ωB97M(2)//PBE0-D3(BJ) gives the gas-phase reaction Nb((CH3)3CN)(N(CH3)2)3 → Nb(N(CH3)2)3 + (CH3)3CN (remark: not checked against measurements; a species has a lower, rearranged form) a reaction enthalpy at 298 K of 571.2 kJ/mol.
ωB97M-V//ωB97X-D3(BJ) gives the gas-phase reaction Ru(tmm)(CO)2 + Si(OOH)(OSiH3)3 → RuH(OOSi(OSiH3)3)(tmm)(CO)2 (second reactant: a molecular model of a hydroperoxide; surface modeled: silica; tmm: trimethylenemethane) (remark: not checked against measurements; the pair has a much lower bound form, so the molecule may stay on the site instead; a species has a lower, rearranged form) a reaction enthalpy at 298 K of 13.7 kJ/mol, a Gibbs energy of reaction at 100 °C and 1 bar of 96.6 kJ/mol, a Gibbs energy of reaction at 200 °C and 1 bar of 119.3 kJ/mol, a Gibbs energy of reaction at 300 °C and 1 bar of 141.7 kJ/mol and a Gibbs energy of reaction at 400 °C and 1 bar of 163.9 kJ/mol.
ωB97M(2)//PBE0-D3(BJ) gives the gas-phase reaction cyclo[C(CH3)CH2CH2CH2CH2CH] → cyclo[C(CH3)CHCH2CH2CH2CH] + H (remark: not checked against measurements) a reaction enthalpy at 298 K of 359.6 kJ/mol.
PW6B95-D3(BJ)//ωB97X-D3(BJ) predicts that SiHCl3 + SiF2 → SiHF2SiCl3 (insertion, gas phase) has a reaction enthalpy at 298 K of -114.5 kJ/mol.
rev-vdW-DF2//PBE0-D3(BJ) gives the gas-phase reaction Al(N(CH3)2)2(hfac) → Al(N(CH3)2)2 + hfac (hfac: hexafluoroacetylacetonate) (remark: not checked against measurements) a reaction enthalpy at 298 K of 550.3 kJ/mol.
PBE0-D3(BJ) predicts that the gas-phase reaction BHCl2 → BCl2 + H (remark: not checked against measurements) has a reaction enthalpy at 298 K of 419.9 kJ/mol and a reaction entropy at 298 K and 1 bar of 117 J/(mol K).
CCSD(T)//PBE0-D3(BJ) predicts that the gas-phase reaction GeMe3(O2CH) → GeHMe3 + CO2 (remark: not checked against measurements) has a reaction enthalpy at 298 K of 40.8 kJ/mol.
ωB97M(2)//PBE0-D3(BJ) gives the gas-phase reaction InMe2(NHtBu) → InMe2(NH2) + Me2C=CH2 (remark: not checked against measurements) a reaction enthalpy at 298 K of 66.2 kJ/mol.
ωB97M(2)//PBE0-D3(BJ) gives the gas-phase reaction Rh(EtCp)(chd) + NH3 → Rh(NH2)(chd) + EtCpH (chd: 1,3-cyclohexadiene) (remark: not checked against measurements) a reaction enthalpy at 298 K of 227.9 kJ/mol.
r²SCAN-D4//PBE0-D3(BJ) gives the gas-phase reaction MoO2Cl2 + H2 → MoO2HCl + HCl (remark: not checked against measurements) a reaction enthalpy at 298 K of 135.4 kJ/mol.
PBE0-D3(BJ)//ωB97X-D3(BJ) predicts that the gas-phase reaction HfI4 + Si(OH)(CH3)(OSiH3)2 → Hf(OSi(CH3)(OSiH3)2)I3 + HI (second reactant: a molecular model of a silanol beside a methyl; surface modeled: a low-k organosilicate) (remark: not checked against measurements) has a reaction enthalpy at 298 K of -34.7 kJ/mol.
r²SCAN-D4//PBE0-D3(BJ) predicts that the gas-phase reaction GeCl3(NEt2) → GeHCl3 + EtN=CHMe (remark: not checked against measurements) has a reaction enthalpy at 298 K of 94.8 kJ/mol.
CCSD(T)//PBE0-D3(BJ) gives the gas-phase reaction GeMe3(iPr) → GeHMe3 + propene (remark: not checked against measurements) a reaction enthalpy at 298 K of 104.3 kJ/mol.
PBE0-D3(BJ) gives the gas-phase reaction CoCl2 + H2 → CoHCl + HCl (remark: not checked against measurements) a reaction enthalpy at 298 K of 142.1 kJ/mol and a reaction entropy at 298 K and 1 bar of 28 J/(mol K).
ωB97M-V//PBE0-D3(BJ) predicts that the gas-phase reaction Hhfac → CF3CCC(CF3)O + H2O (Hhfac: hexafluoroacetylacetone (enol), hfac: hexafluoroacetylacetonate) (remark: not checked against measurements) has a reaction enthalpy at 298 K of 207.6 kJ/mol.
ωB97M-V//PBE0-D3(BJ) predicts that the gas-phase reaction La(OtBu)3 → La(OH)(OtBu)2 + Me2C=CH2 (remark: not checked against measurements) has a reaction enthalpy at 298 K of 66.7 kJ/mol, a Gibbs energy of reaction at 298 K and 1 bar of 8 kJ/mol, a Gibbs energy of reaction at 500 K and 1 bar of -35 kJ/mol and a Gibbs energy of reaction at 700 K and 1 bar of -78 kJ/mol.